With harmonic transition-state theory on rev-vdW-DF2, we obtain for AlClF* dissociation to AlF* + Cl* on the CoAl(110) surface exposing both Al and Co (remark: this method missed its lab check on barriers) a log10 k_fwd (s⁻¹) at 200 °C of 10.6, a log10 k_fwd (s⁻¹) at 300 °C of 10.9, a log10 k_fwd (s⁻¹) at 400 °C of 11.1 and a log10 of the reverse rate constant in s⁻¹ at 300 °C, per site at unit coverages of 8.6. Calculations on a Ga atom (bonded to 5 O; 3.75 Å from the defect) at an O vacancy (charge 0; the missing O was bonded to 2 Ga and 1 Zn; nearest metals Ga at 1.6 Å, Ga at 1.8 Å, Zn at 2.5 Å, Ga at 3.0 Å and Ga at 3.3 Å) in a-GaZnO (Ga:Zn = 5:1) with r²SCAN (remark: not checked against measurements; a learned potential made the glass; with the core hole its sign may differ) yield a Ga 1s binding energy shift without final-state effects, relative to the Ga average in the defect-free film of 0.19 eV and a ΔEB(Ga 1s, initial state) with respect to the same site in the defect-free cell of -0.10 eV. Calculations on the band of the bend of OH bonded to Ta (the highest in wavenumber of 3 such; one mode per cell) on a-Ta₂O₅ surface at a coverage of 4.7 OH/nm² (in-plane cell area of 1.3 nm²) with rev-vdW-DF2 (remark: not checked against measurements; one small patch, and a learned potential made the glass) yield an infrared intensity per cell for polarization perpendicular to the surface of 82 km/mol. With r²SCAN, we obtain for an O atom (bonded to 4 In at 2.12 to 2.22 Å) in a-InZnO (In:Zn = 2:1) (melt-quench model no. 1, without defects) (remark: such values missed their lab check; a learned potential made the glass) a ¹⁷O QCC (C_Q) of -2.51 MHz and a quadrupole asymmetry parameter η of 0.56. Calculations on an O atom (bonded to 2 In, 1 Ga and 1 Zn; 2.53 Å from the defect) at an O vacancy holding two H (charge 0; as two H on metals; the missing O was bonded to 2 In and 2 Zn; nearest metals Zn at 2.1 Å, In at 2.2 Å, Zn at 2.6 Å, In at 3.2 Å and Ga at 3.4 Å) in low-density non-crystalline InGaZnO₄ (mass density 5.24 g/cm³) with r²SCAN (remark: not checked against measurements; a learned potential made the glass; includes a lasting rearrangement of the glass; with the core hole its sign may differ) yield an O 1s binding energy shift without final-state effects, relative to the O average in the defect-free film of 0.48 eV and a ΔEB(O 1s, initial state) with respect to the same site in the defect-free cell of -0.02 eV. With HSE06, we obtain for Al/F co-substituted polar orthorhombic HfO₂, Al at 3.12% of the cation sublattice and F at 1.56% of the anion sublattice (zero stress, one Hf₃₁AlO₆₃F special quasirandom structure (SQS)) (remark: not checked against measurements) an average high-frequency dielectric constant ε∞ of 4.35. Calculations on gaseous Nb(vinyl)F4 (name: tetrafluoro(vinyl)niobium) with ωB97M-V//ωB97X-D3(BJ) (remark: not checked against measurements) yield a vertical ionization potential of 11.04 eV, an adiabatic ionisation energy of 9.74 eV, an electron affinity at the fixed neutral geometry of 1.17 eV, an adiabatic electron affinity Eea of 1.84 eV and a vertical detachment energy (VDE) of the anion of 2.37 eV. Calculations on tetrakis(dimethylamido)hafnium adsorbed on a full inhibitor layer of butylphosphonic acid (bound by BuPO3H2 → PC4H10O3* + ½ H2; 5.7 per nm²) on Ru (0001), bare (surface cell area 1.57 nm², p = 10 Pa) with transition-state theory on optB88-vdW//r2SCAN+rVV10 (remark: not checked against measurements; the reference layer relaxed to a lower form; with estimated vibrations) yield a log10(θ) at adsorption-desorption equilibrium for the intact molecule, 250 °C, reactions ignored of -6.8.